Calculated properties

Within r2SCAN, Nb₂InC MAX phase in P6₃/mmc is found to have a N(EF) of 0.42 per eV per atom.